First-principles data

According to r²SCAN, vacancy-mediated migration of Ag in rhodium silicide (RhSi) (space group No. 62) (on Si's site, paired with a vacancy of Si, axes b < a < c) has a Bader charge of Ag (in the lowest state) of -0.02 e, a magnetic moment of Ag (in the lowest state) of 0 μB, a relaxation volume (in the lowest state) of 3.2 Å³, a shortest Ag-Si distance (in the lowest state) of 2.55 Å and a shortest Ag-Rh distance (in the lowest state) of 2.59 Å.